{"formula": "BiPtS3", "sg": "P3", "xc": "r²SCAN+rVV10", "mass per unit volume [g/cm3]": 7.33, "decomposition energy (negative if stable) [meV atom⁻¹]": 73, "cohesion energy [eV atom⁻¹]": 3.97, "total density of states (TDOS) at EF [per eV per atom]": 0.08}
{"formula": "Ca2YP", "sg": "P4/nmm", "xc": "DFT (r2SCAN)", "mean atomic volume [Å3/atom]": 33}
{"formula": "BiIn3Te6", "sg": "P21/m", "xc": "r²SCAN+rVV10", "E_f [eV atom⁻¹]": -0.4}
{"formula": "NaBiAlOsO6", "sg": "R3", "case": "(01-12) surface", "xc": "DFT (r2SCAN)", "remark": "may be polar", "surface energy σ [J/m^2]": 1.1}
{"formula": "IrV2O7", "sg": "C2", "xc": "r²SCAN+rVV10", "largest atom-resolved magnetic moment [μ_B]": 0.29, "saturation magnetic polarisation Js [T]": 0.05, "unsigned degree of spin polarisation at EF [%]": 18, "ferromagnetic stabilization energy relative to the lowest competing magnetic order [meV per magnetic atom]": 5}
{"formula": "KMoO2", "sg": "R-3m", "xc": "r²SCAN+U", "theoretical Eg (direct) [eV]": 3.60}
{"formula": "Cr2SiOSe4", "sg": "C2/m", "xc": "r²SCAN+rVV10", "magnetic moment per atom [μB per atom]": 0.0}
{"formula": "Fe3ReO8", "sg": "P1", "case": "(001) surface", "xc": "DFT (r2SCAN)", "remark": "may be polar", "surface energy σ [J/m^2]": 0.4}